Simulation summary

Q: What does r²SCAN+rVV10 give for MgCd₂ZnSO₃ (Pm) (+0.8% uniaxial strain along [010])?
A: The energy relative to the unstrained cell is 0.252 meV/atom and the uniaxial stress, positive in tension is 0.648 GPa.

Q: What does rVV10 give for HfSn2S4Se2 (Cm) (-1.2% biaxial strain in the (001) plane)?
A: The energy relative to the unstrained cell is 2.820 meV/atom and the mean in-plane stress, positive in tension is -1.545 GPa.

Task: estimate the PBEsol result for zinc blende InN (-1.2% biaxial strain in the (001) plane).
Answer: energy relative to the unstrained cell 1.971 meV/atom and mean in-plane stress, positive in tension -1.648 GPa

Task: estimate the MACE-MPA-0 (machine-learned potential) result for TaNiSi (F4̄3m) (-1% biaxial strain in the (001) plane).
Answer: energy relative to the unstrained cell 3.177 meV/atom and mean in-plane stress, positive in tension -3.427 GPa

Q: What does PET-OMat-S (machine-learned potential) give for half-Heusler MgPtSb (F-43m) (-0.5% biaxial strain in the (110) plane)?
A: The energy relative to the unstrained cell is 0.336 meV/atom and the mean in-plane stress, positive in tension is -0.531 GPa.

Q: What does rVV10 give for ordered SnS₁.₅Te₀.₅ (P3̄m1) (+0.5% biaxial strain in the (0001) plane)?
A: The energy relative to the unstrained cell is 0.410 meV/atom and the mean in-plane stress, positive in tension is 0.495 GPa.

Q: What does LDA give for Al2PAs (R3m) (+2.25% biaxial strain in the (0001) plane)?
A: The energy relative to the unstrained cell is 11.46 meV/atom and the mean in-plane stress, positive in tension is 3.692 GPa.

Q: What does PET-OMAD-S+D3(BJ) (machine-learned potential) give for W4S3Se5 (P3m1) (+2.4% biaxial strain in the (0001) plane)?
A: The energy relative to the unstrained cell is 17.54 meV/atom and the mean in-plane stress, positive in tension is 6.258 GPa.